formula	case	theory	proportion of the band due to the named motion [%]
α-cristobalite SiO2(101) with a single-silanol density of 4.9 nm⁻²	band of the bend of OH bonded to Si (the higher in wavenumber of 2 such; one mode per cell) at the reacting site before the step In-O-H* + HfCl4 → In-O-HfCl3* + HCl (earlier: InMe3 binds at O-H and loses Me as CH4, then H2O replaces the grafted group's Me with OH, releasing CH4 (twice)), simulation cell of 1.6 nm²	r²SCAN+rVV10	72